Crystal & Space group & Case & Method & Remark & Result \\
\hline
breaking of the Sc-O bond in a cluster model of Sc$_{2}$O$_{3}$, Sc(OH)F(H$_{2}$O)-OSc(OH)$_{2}$(H$_{2}$O), on reaction with HF$_{2}$⁻ in the aqueous phase & - & 3 additional explicit water molecules, 1 M etchant, pathway in which the metal first binds the incoming group & PBE0-D3(BJ)/SMD//B3LYP-D4 & this method missed its lab check; includes the metal's uptake of water; the metal may hold too few waters; forms with a further bridge, which can be much lower, were left out & ΔG of the reactant complex vs. separated reactants (25 °C) -62.2 kJ mol⁻¹; relative Gibbs energy of TS1 (Sc-F formation, 25 °C, separated reactants taken as zero) -45.4 kJ mol⁻¹; ΔG(separated reactants → Int3, 25 °C) with the bond unbroken and a new metal-bound group other than H₂O -91.6 kJ mol⁻¹ \\
the reaction HI* → H* + I* on Si-terminated NbSi2(10-12) precovered with 5.2 I per nm² & - & 1.53 nm² cell & optB88-vdW//rev-vdW-DF2 & the same calculation in rev-vdW-DF2 missed its lab check on clean surfaces' barriers; the surface itself rearranges; any barrier to entering the layer is left out; the saddle is mainly another motion than the bond's breaking & E$_{a}$,app (from the gas-phase reactant) -0.41 eV \\
α-cristobalite SiO2(101) with 4.9 single silanols per nm² & - & reaction O-H* + SiH2Me2 → O-SiHMe2* + H2 (first ligand exchange), 1.63 nm² cell & transition-state theory on HSE06-D3(BJ)//r2SCAN+rVV10 with a ωB97M-V cluster correction & r2SCAN+rVV10 missed its lab check on barriers & base-10 logarithm of the forward reaction rate constant (s⁻¹) from the adsorbed complex at 300 °C -2.5; base-10 logarithm of the forward reaction rate constant (s⁻¹) from the adsorbed complex at 400 °C -0.3 \\
LiRh$_{3}$ & Imm2 & - & HSE06 & not checked against measurements & ρλ along the a axis at constant λ 4.65 ×10⁻¹⁶ Ω m²; ρλ along the b axis at constant λ 11.7 ×10⁻¹⁶ Ω m²; ρλ along the c axis at constant λ 6.59 ×10⁻¹⁶ Ω m²; product of bulk resistivity and electron mean free path, averaged over current directions, with constant mean free path 6.63 ×10⁻¹⁶ Ω m² \\
reaction Al(CH3)* → Al* + CH3* on Al/Rh-terminated RhAl(110) precovered with 4.0 Cl per nm² & - & supercell area of 1.01 nm² & rev-vdW-DF2 & this method missed its lab check on clean surfaces' barriers; the barrier may be too high, as the path starts above the reactants' lowest state & energy barrier for the surface reaction from the adsorbed initial state 1.77 eV; coverage-induced shift of the transition-state energy from its clean-surface value, both relative to the gas phase 0.39 eV \\
monoclinic HfO2 & P21/c & Si on Hf's site next to a vacancy of O, on the O site with 3 Hf neighbours at a mean 2.08 Å, net spin 1 μB at charge -1 and 0 μB at charge -2 & DD-r2SCAN & such values missed their lab check & vertical absorption energy for exciting an electron from the defect at charge -2 to the conduction band 1.60 eV \\
non-crystalline In–Ga–Zn oxide with [In]:[Ga]:[Zn] = 4:1:1 & - & Zn atom (neighbours O at 1.91, 1.91 and 2.06 Å; H at 1.64 Å; nearest metal Ga at 3.01 Å; 1.64 Å from the defect) at an O vacancy with one H 2.6 Å away (charge -1; as H on metal; the missing O was bonded to 3 In and 1 Zn; the metals nearest to the vacant site are Ga at 1.7 Å, In at 1.7 Å, In at 2.5 Å, In at 2.9 Å and Zn at 3.2 Å) & HSE06 on r2SCAN geometries & such values missed their lab check; a learned potential made the glass; metals trap two of the electrons, and in HSE06 such forms are almost never as stable as charge +1; the sign means little, as η is near 1 & ⁶⁷Zn C_Q -19.0 MHz; EFG tensor asymmetry 0.94 \\
amorphous In-Ga-Zn oxide (In:Ga:Zn = 2:3:1) & - & O atom (neighbours Ga at 1.82 Å (which has 4 O), Ga at 1.86 Å (4 O), Zn at 1.91 Å (3 O); 3.62 Å from the defect) at an O vacancy (charge 0; the missing O was bonded to 2 Ga and 1 Zn; nearest metals Ga at 0.9 Å, Ga at 2.0 Å, Zn at 2.2 Å, Zn at 2.9 Å and Ga at 3.2 Å), 1 eV broadening, energy scale calibrated to ZnO's measured peak & r2SCAN with a full core hole & not checked against measurements; a learned potential made the glass; includes a lasting rearrangement of the glass & O K-edge peak absorption cross section (single peak) 1.29 Mb \\
reactant complex of the gas-phase protolysis Sc(Me-amd)Cp2 + N2H4 → Sc(Me-amd)(NH2NH)Cp + CpH & - & singlet; Me-amd: N,N'-dimethylacetamidinate & ωB97M-V//ωB97X-D3(BJ) & not checked against measurements & enthalpy at 298 K with respect to the infinitely separated reactants -40.9 kJ mol⁻¹ \\
transition state of oxygen in-diffusion at the Al–Co-terminated CoAl(110) surface & - & O coverage 4.4 nm⁻² (3 per cell), least strongly bound atom between its lowest-energy surface and subsurface (depth ≤ 2.15 Å) sites, others stay on the surface & rev-vdW-DF2 & the saddle leads to a state with another adatom moved & maximum displacement d$_{max}$ of any host atom in response to all O in the supercell 0.76 angstrom; E$_{strain}$ of the host lattice (whole cell, due to all O atoms) 1.87 eV \\
wurtzite AlN & P63mc & Y on Al's site next to Zn on Al's site, charge 0, spin 1/2, about Cs symmetry & HSE06 & - & total aluminum spin population 0.00 electrons; total nitrogen spin population 0.94 electrons; total yttrium spin population 0.03 electrons; total zinc spin population 0.03 electrons \\
zircon-type ZrSiO$_{4}$ & - & $\mathrm{Y_{Zr}}$-$\mathrm{F_{O}}$, charge +1, spin 1/2, about C1 symmetry, nucleus: Zr with 8 O at 2.07 to 2.31 Å, 2.2 Å from the atom with the most spin & r2SCAN on HSE06 geometries & the isotropic part lacks core polarization; in a test radical the isotropic part was over 25% off the all-electron value & Zr-91 spin-dipolar hyperfine constant A$_{dip}$ (A∥ = A$_{iso}$ + 2A_dip) 0.51 MHz \\